Computed values

Formula	Symmetry	Method	Computed E_g [eV]
CsZnI3	C2/m	HSE	4.19